Computed values

With PBEsol ΔSCF on r²SCAN+rVV10 geometries, we obtain for a surface Mg atom (bonded to 5 O, and to O of the adsorbate; 0.1 Å above the adsorbate-free surface's top heavy atom) beside intact adsorbed MeOH on bare MgO(100) (coverage 0.71 per nm²) (remark: its calibration, in a metal, may not carry over) a binding energy Eb of the magnesium 2p3/2 level with respect to the vacuum level of the surface without adsorbates (calibrated to one measured line) of 53.59 eV.

Calculations on the gas-phase electron-impact dissociative ionization GaOI + e⁻ → I⁺ + GaO + 2e⁻ with ωB97M-V//ωB97X-D3(BJ) (remark: not checked against measurements) yield a thermochemical threshold Eth(0 K) of 12.69 eV.

Calculations on a substitutional ruthenium impurity at the tantalum site (RuTa) in tantalum nitride TaN [P-6m2] (rich limits from the elemental reference phases or the onset of spontaneous vacancy formation, neglecting secondary compound phases) with optB86b-vdW on r²SCAN geometries (remark: not checked against measurements) yield a solution energy of Ru under Ta-rich conditions, relative to bulk Ru of 3.81 eV and a solution energy of Ru under N-rich conditions, relative to bulk Ru of 1.14 eV.

With r²SCAN+rVV10//rev-vdW-DF2, we obtain for CHCHC on the Si-terminated (111) surface of NiSi2 (remark: the same calculation in rev-vdW-DF2 missed its lab check) a formation energy with CH4(g) and H2(g) as reference states of 4.54 eV.

With DD-RSH-CAM, we obtain for zinc at an interstitial site (Zn_i) in GeSi3 [P-4m2] (atomically ordered alloy) (remark: a charge may not be stable; a lower state may be missing; this method missed its lab check) an E(2+/1+) - E_VBM of 0.25 eV and an E_CBM - E(2+/1+) of 0.64 eV.

Calculations on the gas-phase dissociative ionization e⁻ + PhOMe → OPh + CH3⁺ + 2 e⁻ (parent molecule: anisole) with r²SCAN-D4//ωB97X-D3(BJ) yield a thermochemical threshold Eth(0 K) of 12.56 eV.

With HSE06 at r²SCAN's lattice, we obtain for a substitutional silicon impurity at the hafnium site (SiHf) in monoclinic HfO2 (q = -1, point group C1) a mean separation of the defect's silicon atom from 3 neighbouring oxygen atoms of 1.675 Å.

With transition-state theory on r²SCAN+rVV10, we obtain for the reaction O-H* + MoOF4 → O-MoOF3* + HF at a full inhibitor layer of bis(dimethylamino)dimethylsilane (bound by SiMe2(NMe2)2 + H* → SiC4H12N* + C2H7N; 2.1 per nm²), less one molecule per cell, on non-crystalline SiO2 with 4.1 surface OH groups per square nanometer (1.45 nm² slab cell, gas phase at 10 Pa) (remark: not checked against measurements; one patch of a glass that a learned potential made; the reference layer relaxed to a lower form; the slab has a lower form; with estimated vibrations) a log10(net TOF / s⁻¹) at 250 °C, without competing reactions of -0.4, a log10(net TOF / s⁻¹) at 400 °C, without competing reactions of -0.2 and a log10(net TOF / s⁻¹) at 550 °C, without competing reactions of -0.1.

Calculations on a Ga atom (bonded to 5 O; 3.30 Å from the defect) at an O vacancy (charge 0; the missing O was bonded to 3 In; nearest metals In at 1.7 Å, In at 1.9 Å, In at 2.3 Å, In at 3.1 Å and Ga at 3.3 Å) in amorphous In-Ga-Zn oxide (In:Ga:Zn = 2:1:1) with LAK on r²SCAN geometries (remark: such values missed their lab check; a learned potential made the glass) yield a NQCC C_Q for Ga-71 of 15.1 MHz.

With r²SCAN+rVV10 with PBEsol's Born charges and ε∞, we obtain for a perovskite (SrHfO3)_8 cell with 1 O missing and Y occupying 2 of the Hf positions (lowest-energy configuration found, zero stress, space group Pm, pseudocubic axes a ≤ b ≤ c, single-domain response at 0 K and constant strain) (remark: not checked against measurements) a dielectric constant along a between fields of ±1 MV/cm of 31.4, an induced polarization P_ind (1 MV/cm, E ∥ a) of 2.69 μC/cm2 and a stored energy density at 1 MV/cm along a of 1.35 J/cm³.

Calculations on gaseous triplet CuH(NH2)Cp with ωB97X-D3(BJ) (remark: a species has a lower, rearranged form; a species is a high-lying triplet, not what would really form) yield a magnitude of the dipole moment of 2.57 D.

With r²SCAN+rVV10//rev-vdW-DF2, we obtain for the reaction Ru(cod)(CO)* → Ru(cod)* + CO* on Ru(0001) (cod: 1,5-cyclooctadiene) (remark: the same calculation in rev-vdW-DF2 missed its lab check; an earlier saddle may be higher) an energy barrier for the surface reaction from the adsorbed initial state of 0.22 eV.

Calculations on an O atom (bonded to 2 In, 1 Ga and 1 Zn; 2.71 Å from the defect) at an O vacancy holding one H (charge +1; as H on metal; the missing O was bonded to 1 In and 2 Zn; nearest metals Zn at 2.0 Å, In at 2.1 Å, Zn at 2.3 Å, Ga at 2.8 Å and Ga at 3.0 Å) in InGaZnO4 with an amorphous structure with HSE06 on r²SCAN geometries (remark: such values missed their lab check; a learned potential made the glass) yield an electric quadrupole coupling constant C_Q of the O-17 nucleus of 2.56 MHz.

With r²SCAN+rVV10, we obtain for a C atom (bonded to O and 2 C, and to Ge of the surface) of intact adsorbed hexafluoroacetylacetone (enol) on bare Si0.5Ge0.5(100), with buckled dimers (p(2×2)) (coverage 0.82 per nm²) (remark: one random arrangement of the alloy) a d(C–O) of 1.43 Å, a C-C bond length (min) of 1.49 Å, an upper end of the C–C bond-length range of 1.52 Å, an adsorbate–surface C–Ge bond length of 2.03 Å and a height h above the top non-H atom of the adsorbate-free slab of 1.5 Å.

Calculations on MoCl5 adsorbed on a full inhibitor layer of hexafluoroacetylacetone (enol) (bound by Hhfac + NH2* → C5HO2F6* + NH3; 1.7 per nm²) on a-Si3N4 with 4.3 NH2/nm² and 4.3 NH/nm² (1.16 nm² slab cell, gas phase at 10 Pa) with transition-state theory on r²SCAN+rVV10 (remark: not checked against measurements; one patch of a glass that a learned potential made; the slab has a lower form; with estimated vibrations) yield a log10 of the equilibrium site occupancy (fraction of sites) by the intact molecule at 400 °C, neglecting reactions of -8.6.

Calculations on Si–Si bond rupture in aqueous medium with F⁻ as the etching species (silicon represented by the cluster Si(SiH3)3–SiH3) (extra explicit H2O: 3, etchant: 1 mol/L, pathway: direct, no adduct) with ωB97M-V/C-PCM//B3LYP-D4 (remark: this method missed its lab check; the change with temperature is unreliable) yield a log₁₀(k_TST/s⁻¹) per bond (80 °C, [etchant] = 1 M) of -7.3.

Calculations on In-site Zr at the (111) ISF in indium arsenide InAs [F-43m] (defect charge of +1) with r²SCAN (VASP) yield a QTAIM charge of Zr in the site adjacent to the fault plane of 1.8 e, a distance from Zr on the site closest to the fault plane to its nearest As neighbor of 2.616 Å, an off-center displacement of Zr at the site closest to the fault plane of 0.02 Å, a QTAIM charge of Zr at a site remote from the fault of 1.8 e, a shortest Zr–As bond length far from the fault of 2.620 Å and an off-center displacement of Zr far from the fault of 0.00 Å.

Calculations on an individual He atom on a suspended, defect-free single-layer h-BN membrane with r²SCAN+rVV10 (remark: r2SCAN+rVV10 missed its lab check on the few such cases measured) yield an energy at the translocation transition state relative to the isolated gas species and membrane of 9.18 eV, an energy of physisorption (negative if energetically favourable) of -0.015 eV and a permeation barrier height E(TS) − E(physisorbed) of 9.20 eV.

With PBEsol, we obtain for rutile-structured TiO2 with 2 gallium substituted for titanium and 1 missing oxygen atom per 8 formula units (lowest-energy configuration found, (110) film epitaxially strained to RuO2, space group P1, axes of the ideal rutile cell with a ≤ b) (remark: not checked against measurements; for one orientation of the dopants; the cell is polar, so this may be a frozen ferroelectric's response; undoped rutile TiO2 comes out much too soft; includes local shifts around the defects) an ionic contribution to the polarization based on formal charges of 19.4 μC/cm2.

With B2GP-PLYP-D3(BJ)//ωB97X-D3(BJ), we obtain for gaseous SnH3Et (name: ethyltrihydridotin) (remark: not checked against measurements) an IP_vert of 9.95 eV and a first adiabatic ionization energy (cation fragmented but still loosely held together) of 8.44 eV.

Calculations on gaseous W(iPr)F5⁺ (doublet, in loosely held pieces, cation of: pentafluoro(isopropyl)tungsten) with ωB97X-D3(BJ) (remark: DFT may falsely share the charge between the ion's pieces) yield a shortest W–C distance of 3.475 Å and a shortest W–F distance of 1.801 Å.

Calculations on the reaction Hf(MeCp)2Me(OMe) → Hf(MeCp)2(OMe)* + Me* (Hf(MeCp)2Me(OMe) = methoxo(methyl)bis(methylcyclopentadienyl)hafnium) on bare copper(111) (in-plane cell area 1.48 nm²) with optB88-vdW//r²SCAN+rVV10 (remark: not checked against measurements) yield a reaction energy from the separated reactants to the adsorbed products of -0.75 eV.

With r²SCAN+rVV10, we obtain for monoclinic P21/c Hf0.5Zr0.5O2 co-doped with Al (12.5%) and Ta (12.5%) on the cation sublattice (stress-free, Hf12Zr12Al4Ta4O64 SQS supercell, one configuration) a mean Bader net atomic charge on aluminum of 2.60 e, a mean Bader net atomic charge on hafnium of 2.72 e, a mean Bader net atomic charge on zirconium of 2.68 e, a mean Bader net atomic charge on tantalum of 3.03 e and a mean Bader net atomic charge on oxygen of -1.36 e.

Calculations on an isolated system of one neutral zinc atom and one neutral thallium atom (lowest-lying state found, central collision (b = 0), energy in the centre-of-mass frame) with scalar-relativistic Hartree-Fock (remark: not checked against measurements; lacks spin-orbit coupling, which matters here) yield a distance of closest approach r0 at E = 1 eV of 2.358 Å, a distance of closest approach r0 at E = 3 eV of 2.053 Å, a distance of closest approach r0 at E = 10 eV of 1.726 Å, a distance of closest approach r0 at E = 30 eV of 1.442 Å and a distance of closest approach r0 at E = 100 eV of 1.162 Å.

With PBE0-D3(BJ)/SMD//B3LYP-D4 with 12 explicit outer waters, we obtain for the formation of [Ge(C6H4O7)(OH)2(H2O)]²⁻ and 3 H2O from [Ge(OH)6]²⁻ and C6H8O7 in aqueous solution (ligand, in any protonation state: citrate) (remark: not checked against measurements, and ωB97M-V/SMD's mean absolute error on binding constants is 1.8 log units) a common logarithm of the reaction equilibrium constant at 25 °C of 18.1.

With r²SCAN+rVV10, we obtain for bis(ethylcyclopentadienyl)ruthenium adsorbed on a full inhibitor layer of (dimethylamino)trimethylsilane (bound by SiMe3(NMe2) + H* → SiC3H9* + C2H7N; 3.4 per nm²), less one molecule per cell, on non-crystalline TiO2 with 4.1 surface OH groups per square nanometer (in-plane cell area 1.46 nm²) (remark: one patch of a glass that a learned potential made) a nearest-neighbor distance from the molecule's Ru to surface H of 2.56 Å, a precursor Ru height relative to the top of the undisturbed layer (highest heavy atom) of 0.2 Å and a Q_Bader(adsorbate) of 0.05 e.

With scalar-relativistic r²SCAN, we obtain for an isolated system of one neutral xenon atom and one neutral tantalum atom (unrestricted formalism, lowest electronic state obtained) a ⟨S²⟩ value at R = 0.9 Å of 0.76, a ⟨S²⟩ value at R = 1 Å of 0.76, a ⟨S²⟩ value at R = 1.1 Å of 0.76, a ⟨S²⟩ value at R = 1.2 Å of 0.77, a ⟨S²⟩ value at R = 1.3 Å of 0.75 and a ⟨S²⟩ value at R = 1.4 Å of 0.76.

With transition-state theory on r²SCAN+rVV10, we obtain for the reaction GeH3Cl(g) → GeH3* + Cl* (dissociative adsorption) at two bonded surface atoms (bare Si and bare Si) on otherwise H-covered Si(110) (1.25 nm² cell) (remark: this method missed its lab check on barriers) a log10 k_ads→TS (k in s⁻¹) at 800 °C of 11.9 and a log10 k_ads→TS (k in s⁻¹) at 1000 °C of 11.9.

With LAK on r²SCAN geometries, we obtain for an O atom (bonded to 2 In, 1 Ga and 1 Zn; 3.23 Å from the defect) at interstitial H (charge -1; as a hydroxyl; nearest metals Ga at 2.3 Å, In at 2.6 Å, In at 2.7 Å, Ga at 2.7 Å and In at 2.9 Å) in amorphous In-Ga-Zn oxide (In:Ga:Zn = 2:2:1) (remark: such values missed their lab check; a learned potential made the glass; the structure isn't a minimum in HSE06; metals trap two of the electrons, and in HSE06 such forms are almost never as stable as charge +1) an electric quadrupole coupling constant C_Q of the O-17 nucleus of 2.15 MHz.

With r2SCAN, we obtain for Sn-doped monoclinic HfO2 (P21/c) with 6.25% of cation sites substituted (coherent with the (111) plane of the polar phase at -2% biaxial strain, in its own most stable orientation, one SQS supercell (Hf30Sn2O64)) (remark: not checked against measurements; the monoclinic phase is strongly distorted) an average low-frequency dielectric constant at constant strain of 20.1, an εzz(0) at fixed strain, z along the film normal, long axis ≈55° and twofold axis ≈55° from z, z within its acute angle of 19.3, a one third of the trace of the optical dielectric tensor of 4.52, a minimum principal value of the static relative permittivity tensor at fixed strain of 14.3, a median principal value of the static relative permittivity tensor, constant strain of 19.8 and a largest principal static dielectric constant at fixed strain of 26.2.

Calculations on the added Hf atom (originally bonded to 6 F) carrying 1 I (the surface has 1 F fewer) on HfF4(100) with an extra HfF4 formula unit (1.52 nm² slab cell) with r²SCAN+rVV10 yield an atomic charge of Hf from Bader analysis of 2.79 e, an outward shift of the Hf atom of 0.24 Å, a shortest Hf–surface bond length of 2.05 Å and a number of bonds still linking the Hf atom to the surface of 3.

Calculations on the reaction SiCl3N(CH3)2* → N(CH3)2* + SiCl3* on Si-terminated tetragonal MoSi2(112) with r²SCAN+rVV10//rev-vdW-DF2 (remark: not checked against measurements) yield an energy change of the surface reaction, each species adsorbed on its own of -0.85 eV.